r2SCAN + SOC gives Sr3Al2Ge2 in Immm (remark: The undoped crystal's own electrons and holes change the coefficient by 10 μV/K or more up to 10²¹ per cm³ at 300 K, up to 10²¹ at 600 K and up to 10²¹ at 900 K, and the second set's often at heavier doping and lower temperature too. Those values, of which some even have their sign reversed, hang on the overlap, and on giving electrons and holes the same relaxation time. r2SCAN can close a real gap. HSE06 gives these bands no gap) an intrinsic a-axis conductivity normalised by the relaxation time τ at room temperature of 180 ×10¹⁸ per Ω m s, an intrinsic a-axis conductivity normalised by the relaxation time τ at 600 K of 180 ×10¹⁸ per Ω m s, an intrinsic a-axis conductivity normalised by the relaxation time τ at 900 K of 170 ×10¹⁸ per Ω m s, an intrinsic electrical conductivity in the b direction divided by the relaxation time at room temperature of 140 ×10¹⁸ per Ω m s, an intrinsic electrical conductivity in the b direction divided by the relaxation time at 600 K of 140 ×10¹⁸ per Ω m s and an intrinsic electrical conductivity in the b direction divided by the relaxation time at 900 K of 140 ×10¹⁸ per Ω m s.
r2SCAN + SOC gives Ba3Al2P4 in #15 an intrinsic σ/τ along the most conductive axis at 900 K of 0.0021 ×10¹⁸ per Ω m s, a second-largest principal value of intrinsic σ/τ at 900 K of 0.0011 ×10¹⁸ per Ω m s and an undoped electrical conductivity normalised by relaxation time τ (third principal axis, 900 K) of 0.00094 ×10¹⁸ per Ω m s.
r2SCAN + SOC predicts that Zr2TeS3 in #12 (remark: The undoped crystal's own electrons and holes change the coefficient by 10 μV/K or more up to 10¹⁹ per cm³ at 300 K, up to 10²⁰ at 600 K and up to 10²⁰ at 900 K, and the second set's often at heavier doping and lower temperature too. Those values hang on the gap, and on giving electrons and holes the same relaxation time. r2SCAN usually makes a gap too narrow. HSE06 gives these bands a gap of 0.39 eV) has an intrinsic σ/τ along the most conductive axis at room temperature of 1.1 ×10¹⁸ per Ω m s, an intrinsic σ/τ along the most conductive axis at 600 K of 8.0 ×10¹⁸ per Ω m s, an intrinsic σ/τ along the most conductive axis at 900 K of 19 ×10¹⁸ per Ω m s, a second-largest principal value of intrinsic σ/τ at room temperature of 0.65 ×10¹⁸ per Ω m s, a second-largest principal value of intrinsic σ/τ at 600 K of 3.9 ×10¹⁸ per Ω m s and a second-largest principal value of intrinsic σ/τ at 900 K of 7.8 ×10¹⁸ per Ω m s.
HSE06 + SOC gives Sr2CdAs2 in #36 an intrinsic conductivity per unit relaxation time (σ/τ) at T = 600 K of 2.6e-05 ×10¹⁸ per Ω m s and an intrinsic conductivity per unit relaxation time (σ/τ) at T = 900 K of 0.0024 ×10¹⁸ per Ω m s.
r2SCAN + SOC gives Sb3SeS3 in P-1 (remark: The undoped crystal's own electrons and holes change the coefficient by 10 μV/K or more up to 10²¹ per cm³ at 300 K, up to 10²¹ at 600 K and up to 10²¹ at 900 K, and the second set's often at heavier doping and lower temperature too. Those values, of which some even have their sign reversed, hang on the overlap, and on giving electrons and holes the same relaxation time. r2SCAN can close a real gap. HSE06 gives these bands no gap) an intrinsic σ/τ along the most conductive axis at room temperature of 340 ×10¹⁸ per Ω m s, an intrinsic σ/τ along the most conductive axis at 600 K of 340 ×10¹⁸ per Ω m s, an intrinsic σ/τ along the most conductive axis at 900 K of 340 ×10¹⁸ per Ω m s, a second-largest principal value of intrinsic σ/τ at room temperature of 24 ×10¹⁸ per Ω m s, a second-largest principal value of intrinsic σ/τ at 600 K of 23 ×10¹⁸ per Ω m s and a second-largest principal value of intrinsic σ/τ at 900 K of 23 ×10¹⁸ per Ω m s.
r2SCAN + SOC gives ZnO in #186 (remark: The undoped crystal's own electrons and holes change the coefficient by 10 μV/K or more up to 10¹⁸ per cm³ at 900 K, and the second set's often at heavier doping and lower temperature too. Those values hang on the gap, and on giving electrons and holes the same relaxation time. r2SCAN usually makes a gap too narrow. HSE06 gives these bands a gap of 2.45 eV) an intrinsic a-axis conductivity normalised by the relaxation time τ at 900 K of 0.0071 ×10¹⁸ per Ω m s and an undoped conductivity σ along lattice vector c divided by scattering time τ at 900 K of 0.0071 ×10¹⁸ per Ω m s.
r2SCAN + SOC predicts that Nb2Ru3Si2 in R3m (remark: The undoped crystal's own electrons and holes change the coefficient by 10 μV/K or more up to 10¹⁸ per cm³ at 300 K, up to 10²⁰ at 600 K and up to 10²⁰ at 900 K, and the second set's often at heavier doping and lower temperature too. Those values, of which some even have their sign reversed, hang on the gap, and on giving electrons and holes the same relaxation time. HSE06 gives these bands a gap of 0.65 eV) has an intrinsic a-axis conductivity normalised by the relaxation time τ at room temperature of 0.045 ×10¹⁸ per Ω m s, an intrinsic a-axis conductivity normalised by the relaxation time τ at 600 K of 1.1 ×10¹⁸ per Ω m s, an intrinsic a-axis conductivity normalised by the relaxation time τ at 900 K of 4.0 ×10¹⁸ per Ω m s, an undoped conductivity σ along lattice vector c divided by scattering time τ at room temperature of 0.037 ×10¹⁸ per Ω m s, an undoped conductivity σ along lattice vector c divided by scattering time τ at 600 K of 0.97 ×10¹⁸ per Ω m s and an undoped conductivity σ along lattice vector c divided by scattering time τ at 900 K of 4.0 ×10¹⁸ per Ω m s.
HSE06 + SOC gives 3R-WSe2 an intrinsic conductivity per unit relaxation time (σ/τ) at T = 900 K of 0.0023 ×10¹⁸ per Ω m s.
HSE06 + SOC predicts that SrCa3Sn2 in #26 has an intrinsic conductivity per unit relaxation time (σ/τ) at room temperature of 2.7e-05 ×10¹⁸ per Ω m s, an intrinsic conductivity per unit relaxation time (σ/τ) at T = 600 K of 0.020 ×10¹⁸ per Ω m s and an intrinsic conductivity per unit relaxation time (σ/τ) at T = 900 K of 0.23 ×10¹⁸ per Ω m s.
HSE06 + SOC gives CdZn2Te3 in #9 an intrinsic conductivity per unit relaxation time (σ/τ) at T = 900 K of 9.1e-05 ×10¹⁸ per Ω m s.
r2SCAN + SOC predicts that Ag2InF5 in #63 (remark: The undoped crystal's own electrons and holes change the coefficient by 10 μV/K or more up to 10¹⁸ per cm³ at 900 K, and the second set's often at heavier doping and lower temperature too. Those values hang on the gap, and on giving electrons and holes the same relaxation time. r2SCAN usually makes a gap too narrow. HSE06 gives these bands a gap of 2.94 eV; The holes are so heavy that they may hop rather than move in bands, which the calculation assumes) has an intrinsic a-axis conductivity normalised by the relaxation time τ at 900 K of 0.0012 ×10¹⁸ per Ω m s, an intrinsic electrical conductivity in the b direction divided by the relaxation time at 900 K of 0.0013 ×10¹⁸ per Ω m s and an undoped conductivity σ along lattice vector c divided by scattering time τ at 900 K of 0.0011 ×10¹⁸ per Ω m s.
HSE06 + SOC predicts that AgCuS in #63 has an intrinsic conductivity per unit relaxation time (σ/τ) at T = 600 K of 0.00022 ×10¹⁸ per Ω m s and an intrinsic conductivity per unit relaxation time (σ/τ) at T = 900 K of 0.013 ×10¹⁸ per Ω m s.